Calculated properties

At the r2SCAN level, CsRbLiSb (P21/m, #11) shows a cell volume per atom of 41.4 Å³ per atom.